{"formula": "Si2CGe", "sg": "P63mc", "case": "(10-10) surface, 5.9 Å film", "xc": "PBE+D3(BJ)", "electron work function [eV]": 4.8}
{"formula": "tetragonal ZrAl3", "case": "(1 0 0) slab, 10.0 Å film", "experiment": "ZrAl3 (phase not stated): work function 3.31 eV (1400 K, approximate)", "xc": "r2SCAN meta-GGA", "electron work function [eV]": 4.3}
{"formula": "Mn1 Na1 P1", "sg": "#129", "case": "(1 0 0) slab, 7.5 Å film", "xc": "DFT-LDA", "electron work function [eV]": 3.1}
{"formula": "hexagonal close-packed Y", "case": "(11-20) slab, 7.2 Å film", "experiment": "Y (P63/mmc): work function 3.07 eV (thermionic)", "xc": "rev-vdW-DF2", "electron work function [eV]": 3.1}
{"formula": "TaNbRu2", "sg": "P2/m", "case": "(100) surface, 4.5 Å film", "xc": "DFT (PBEsol)", "electron work function [eV]": 4.5}
{"formula": "Ba1 Ga1 Pt1 Zn1", "sg": "#160", "case": "(11-20) slab, 8.8 Å film", "xc": "DFT-LDA", "electron work function [eV]": 2.6}
{"formula": "ZrTiSi2", "sg": "Pmn21", "case": "(100) surface, 3.7 Å film", "xc": "DFT-LDA", "electron work function [eV]": 4.3}
{"formula": "Ag3 In1", "sg": "#187", "case": "(11-20) slab, 6.1 Å film", "xc": "revPBE", "electron work function [eV]": 3.8}